Task: estimate the RPBE//rev-vdW-DF2 result for the reaction NH3* → NH2* + H* on Ir(211) precovered with 1.6 acac per nm² (1.82 nm² cell, acac: acetylacetonate) (remark: the layer has a lower arrangement that the search missed; counts from the reactant's rearranged layer; the search may have missed a lower arrangement of the layer; any barrier to entering the layer is left out).
Answer: transition-state energy relative to the gas-phase reactant 0.30 eV

Task: estimate the r²SCAN+rVV10//rev-vdW-DF2 result for the reaction Ru(C2H5)Cp(CO)2* → Ru(C2H4)Cp(CO)2* + H* on Ru(10-15) precovered with 8.9 O per nm² (1.69 nm² cell) (remark: the same calculation in rev-vdW-DF2 missed its lab check on clean surfaces' barriers; the layer has a lower arrangement that the search missed; the layer rearranges into a higher form than its reference, and a lower one may exist; the search may have missed a lower arrangement of the layer; further bonds break past the saddle).
Answer: transition-state energy relative to the gas-phase reactant -0.72 eV

Q: What does rev-vdW-DF2 give for HCOOH* dissociation into HCO* and OH* on Rh(111) with 3.0 preadsorbed PF$_3$ per nm² (1.01 nm² cell) (remark: this method missed its lab check on clean surfaces' barriers; the barrier may be too high, as the path starts above the reactants' lowest state; any barrier to entering the layer is left out)?
A: The transition-state energy relative to the gas-phase reactant is -0.21 eV.

Task: estimate the RPBE//rev-vdW-DF2 result for the bond-breaking step HCOOH* → COOH* + hydrogen adatom on molybdenum (321) with a preadsorbed N(CH$_3$)$_2$ density of 3.6 nm⁻² (1.11 nm² cell) (remark: any barrier to entering the layer is left out).
Answer: transition-state energy relative to the gas-phase reactant -0.04 eV